First-principles data

* zinc-blende ZnSe, vacancy-Cl pair (V_Zn–Cl_Se), charge state -1: r²SCAN (remark: such values missed their lab check, which had only other elements) initial-state Se 3d BE shift vs. the perfect crystal (avg. of 3 atoms, 3.0 Å from defect center) -1.07 eV, initial-state Zn 2p BE shift vs. the perfect crystal (avg. of 3 atoms, 3.1 Å from defect center) -0.09 eV, initial-state Zn 2p BE shift vs. the perfect crystal (avg. of 4 atoms, 4.2 Å from defect center) -0.50 eV, initial-state Se 3d BE shift vs. the perfect crystal (avg. of 3 atoms, 5.0 Å from defect center) -0.12 eV, initial-state Zn 2p BE shift vs. the perfect crystal (avg. of 3 atoms, 5.0 Å from defect center) -0.56 eV